Crystal & Functional & Remark & Formation energy referenced to solid Ru and gas-phase CH4, H2O and H2 [eV] \\
\hline
Ru(C2H5)Cp(CO) adsorbed on Ru(10-15) & rev-vdW-DF2 & this method missed its lab check & 5.36 \\